crystal, space group, theory, result, experimental value
monoclinic C₂₂H₁₇P, "P2₁, no. 4", r2SCAN+rVV10, hole mass 12° off the ab-plane normal 5.7 m₀; hole band mass in a direction inclined at 12° to [100] 26 m₀; hole eff. mass (b direction) 27 m₀, -
rhombohedral CaPdAu₂, "R3̄m, no. 166", r2SCAN meta-GGA, avg. Bader charge (Ca) 1.45 e; avg. Bader charge (Pd) -0.35 e; avg. Bader charge (Au) -0.55 e, -
BaLaAl2Ge2, P-3m1, r2SCAN meta-GGA, barium electric field gradient (Vzz) -1.99 ×10²¹ V/m²; EFG asymmetry (Ba) 0.00; magnitude of the Ba quadrupole coupling constant 11.4 MHz; highest zero-field quadrupole resonance frequency of the Ba nuclei 5.68 MHz; lanthanum electric field gradient (Vzz) 4.94 ×10²¹ V/m²; EFG asymmetry (La) 0.00, -
Pd2As, P-62m, r2SCAN meta-GGA, absorption cross section per unit volume of a small sphere in water from 400 to 700 nm 18 μm²/μm³; absorption cross section per unit volume of a small sphere in water from 700 to 1350 nm 5.7 μm²/μm³, -
Ba2CuTe2F2, P-4m2, r2SCAN+rVV10, density of states at the Fermi energy 0.54 per eV per atom, -
tetragonal La₂IrPt₃Sb₄, "P4̄m2, no. 115", r2SCAN meta-GGA, L* 75; a* coordinate in CIELAB color space -2; CIELAB yellow-blue coordinate b* 3; colour coordinate C* (CIELAB) 3, -
orthorhombic NH₄Al(BH₄)₄, "Fddd, no. 70", r2SCAN+rVV10, effective mass of electrons along the crystallographic a axis 1.0 m₀; effective mass of electrons along the crystallographic c axis 1.1 m₀; effective electron mass in the b direction 2.7 m₀, -
rock-salt CsI, -, r2SCAN+rVV10, shear modulus G 4.6 GPa; modulus of elasticity in tension 12.1 GPa; Poisson's ratio ν 0.32; theoretical density 3.82 g/cm^3; bulk modulus of elasticity 11.2 GPa; Ranganathan–Ostoja-Starzewski anisotropy index 7.3, "CsI (CsCl type, Pm-3m): shear modulus 7.28 GPa (295 K, Hill average of measured single-crystal constants, ultrasonic pulse), Poisson's ratio 0.258 (298 K, Hill average of measured single-crystal constants, ultrasonic pulse); CsI (Pm-3m): Young's modulus 18 GPa, density 4.53 g/cm³ (undoped); CsI (phase not stated): bulk modulus 12.6 GPa (298 K, adiabatic, from single-crystal elastic constants, ultrasonic)"